Crystal & Space group & Theory & Result \\
\hline
cubic spinel zinc gallate & - & HSE06 & calculated E$_{gap}$ 4.40 eV \\
Ni$_{2}$YGe$_{2}$ & Fmmm & r2SCAN & average volume per atom 15.9 Å3/atom \\
LuY$_{3}$Ba$_{4}$O$_{10}$ & Cm & r2SCAN & electron effective mass 0.54 m₀ \\
SrCaSn & Pnma & LDA & enthalpy of formation -0.82 eV/atom \\